First-principles data

We ran r2SCAN on WMo2 (Cmmm) and found that its W 5d contribution to N(EF) in states per eV per W atom is 0.31 and its Mo 4d contribution to N(EF) in states per eV per Mo atom is 0.49. We ran r2SCAN on LaZnAl (Ima2, No. 46) and found that its mean Bader charge on lanthanum atoms is 1.26 e, its mean Bader charge on zinc atoms is -0.78 e and its mean Bader charge on aluminum atoms is -0.48 e. When ordered LiAlSe0.5S1.5 (C2, No. 5) is calculated with HSE06, the calculated minimum direct band gap is 4.36 eV and the calculated Eg^SOC is 4.33 eV. When Ba2NiPtN (P4/mmm, No. 123) is calculated with r2SCAN, the resistivity–mean free path product along the worst axis is 73.8 ×10⁻¹⁶ Ω m².